DFT results

With rev-vdW-DF2, we obtain for the reaction Al(CH3CH(CH2)CH3)I2* → Al(CH3CH(CH2)CH3)I* + I* on Al/Cu-terminated θ-CuAl2(101) a transition-state Al–I bond length for the bond being broken of 3.18 angstrom, a modulus of the imaginary harmonic frequency of the transition structure on a rigid slab of 33 1/cm, a q_Bader(ads) at the TS of -0.22 e and a ΔZPE‡ (forward) of 0.00 eV.